reaction MoO2(acac)2(g) + 7 CH3OH(g) → Mo(s) + 13/2 CO2(g) + 21/2 CH4(g), acac: acetylacetonate by ωB97M(2) with measured sublimation enthalpies (remark: the same calculation in ωB97M-V missed its lab check) => reaction enthalpy ΔH at T = 298 K -7.21 eV